r²SCAN+rVV10 gives Se2S (C2) (remark: doubtful: it includes the strain energy of another functional's geometry) an energy of mixing from Se and S in the P3221 structure of 26.83 meV/atom.